First-principles data

Within DFT (PBEsol), cubic Cu₂Si (Fm-3m) is found to have a volume per atom of 13.5 A^3/atom.